Simulation summary

Calculations on SrMg<sub>2</sub>Zn<sub>6</sub> (Immm, orthorhombic) with r2SCAN yield a volume of 20.4 Å3/atom.
Calculations on Nb<sub>6</sub>PdGa (P3, trigonal) with PBEsol yield a volume of 16.8 Å3/atom.